DFT results

CaMg2Au in Pnma, orthorhombic by r2SCAN meta-GGA -> energy width of the hyperbolic regime 0.00 eV, CIELAB chroma 1, lightness index L* 89, colour coordinate a* 1, colour coordinate b* 0.00, minimum plasma frequency over polarization directions 2.51 eV
MgNiAs in Pnma, orthorhombic by r2SCAN meta-GGA -> energy width of the hyperbolic regime 0.00 eV, CIELAB chroma 6, lightness index L* 69, colour coordinate a* -3, colour coordinate b* -5, minimum plasma frequency over polarization directions 2.39 eV
NaZr2Te6 in Pmm2, orthorhombic by r2SCAN+rVV10 -> energy width of the hyperbolic regime 1.11 eV, CIELAB chroma 5, lightness index L* 65, colour coordinate a* 4, colour coordinate b* -3, minimum plasma frequency over polarization directions 0.33 eV
Rh2InSn2 in P-3m1, trigonal by r2SCAN meta-GGA -> energy width of the hyperbolic regime 0.00 eV, CIELAB chroma 3, lightness index L* 76, colour coordinate a* 1, colour coordinate b* 2, minimum plasma frequency over polarization directions 3.59 eV
PdTl2 in I4/mcm, tetragonal by r2SCAN+rVV10 -> energy width of the hyperbolic regime 0.00 eV, CIELAB chroma 9, lightness index L* 87, colour coordinate a* 1, colour coordinate b* 8, minimum plasma frequency over polarization directions 4.49 eV
Nb2BeB2 in Cmcm, orthorhombic by r2SCAN meta-GGA -> energy width of the hyperbolic regime 0.00 eV, CIELAB chroma 2, lightness index L* 75, colour coordinate a* 2, colour coordinate b* 1, minimum plasma frequency over polarization directions 3.49 eV
Ba2Sb in I4/mmm, tetragonal by r2SCAN meta-GGA -> energy width of the hyperbolic regime 0.25 eV, CIELAB chroma 3, lightness index L* 66, colour coordinate a* -3, colour coordinate b* 0.00, minimum plasma frequency over polarization directions 0.54 eV
NaCaAl4 in F-43m, cubic by r2SCAN meta-GGA -> energy width of the hyperbolic regime 0.00 eV, CIELAB chroma 9, lightness index L* 82, colour coordinate a* 8, colour coordinate b* 4, minimum plasma frequency over polarization directions 6.48 eV
CsPt4Si4 in I4/m, tetragonal by r2SCAN+rVV10 -> energy width of the hyperbolic regime 0.00 eV, CIELAB chroma 5, lightness index L* 71, colour coordinate a* 1, colour coordinate b* -5, minimum plasma frequency over polarization directions 2.72 eV
MgAu2 in Cmcm, orthorhombic by r2SCAN meta-GGA -> energy width of the hyperbolic regime 0.00 eV, CIELAB chroma 8, lightness index L* 89, colour coordinate a* 0.00, colour coordinate b* 8, minimum plasma frequency over polarization directions 6.55 eV
Zr4N5 in C2/m, monoclinic by r2SCAN+rVV10 -> energy width of the hyperbolic regime 0.32 eV, CIELAB chroma 17, lightness index L* 51, colour coordinate a* 7, colour coordinate b* -16, minimum plasma frequency over polarization directions 1.78 eV
Ca2In in Pnma, orthorhombic by r2SCAN+rVV10 -> energy width of the hyperbolic regime 0.00 eV, CIELAB chroma 3, lightness index L* 81, colour coordinate a* -3, colour coordinate b* 1, minimum plasma frequency over polarization directions 1.67 eV
Mg2TiNiH6 in P4/mmm by r2SCAN+rVV10 -> energy width of the hyperbolic regime 0.67 eV, CIELAB chroma 3, lightness index L* 67, colour coordinate a* 3, colour coordinate b* 2, minimum plasma frequency over polarization directions 0.79 eV
SrCu2Sn2 in C2/m, monoclinic by r2SCAN meta-GGA -> energy width of the hyperbolic regime 0.00 eV, CIELAB chroma 1, lightness index L* 75, colour coordinate a* 0.00, colour coordinate b* 1, minimum plasma frequency over polarization directions 4.15 eV
LiSrBi2I in P4/nmm, tetragonal by r2SCAN meta-GGA -> energy width of the hyperbolic regime 1.41 eV, CIELAB chroma 14, lightness index L* 83, colour coordinate a* -1, colour coordinate b* 14, minimum plasma frequency over polarization directions 0.36 eV
NaPtSb in F-43m by r2SCAN meta-GGA -> energy width of the hyperbolic regime 0.00 eV, CIELAB chroma 36, lightness index L* 84, colour coordinate a* 1, colour coordinate b* 36, minimum plasma frequency over polarization directions 6.30 eV
BaNi2Sb2 in I4/mmm, tetragonal by r2SCAN meta-GGA -> energy width of the hyperbolic regime 0.00 eV, CIELAB chroma 12, lightness index L* 68, colour coordinate a* 5, colour coordinate b* 11, minimum plasma frequency over polarization directions 3.88 eV
V2IrB2 in P4/mbm, tetragonal by r2SCAN meta-GGA -> energy width of the hyperbolic regime 0.00 eV, CIELAB chroma 3, lightness index L* 78, colour coordinate a* 3, colour coordinate b* 0.00, minimum plasma frequency over polarization directions 3.21 eV
YCo2Si2 in I4/mmm, tetragonal by r2SCAN meta-GGA -> energy width of the hyperbolic regime 0.00 eV, CIELAB chroma 7, lightness index L* 71, colour coordinate a* 7, colour coordinate b* 0.00, minimum plasma frequency over polarization directions 3.45 eV
Nb5Se4 in I4/m, tetragonal by r2SCAN+rVV10 -> energy width of the hyperbolic regime 0.00 eV, CIELAB chroma 2, lightness index L* 76, colour coordinate a* 1, colour coordinate b* 1, minimum plasma frequency over polarization directions 2.86 eV
AcNiSn3 in Cmmm by r2SCAN meta-GGA -> energy width of the hyperbolic regime 0.00 eV, CIELAB chroma 4, lightness index L* 76, colour coordinate a* 3, colour coordinate b* 3, minimum plasma frequency over polarization directions 2.00 eV
HgTe in Pm-3m by r2SCAN+rVV10 -> energy width of the hyperbolic regime 0.00 eV, CIELAB chroma 9, lightness index L* 80, colour coordinate a* -9, colour coordinate b* 3, minimum plasma frequency over polarization directions 7.71 eV
LiCu4As in Cmcm, orthorhombic by r2SCAN+rVV10 -> energy width of the hyperbolic regime 0.00 eV, CIELAB chroma 8, lightness index L* 81, colour coordinate a* -1, colour coordinate b* 8, minimum plasma frequency over polarization directions 2.81 eV
Ba2CaGa6 in P6/mmm, hexagonal by r2SCAN meta-GGA -> energy width of the hyperbolic regime 0.00 eV, CIELAB chroma 19, lightness index L* 66, colour coordinate a* 14, colour coordinate b* -12, minimum plasma frequency over polarization directions 1.95 eV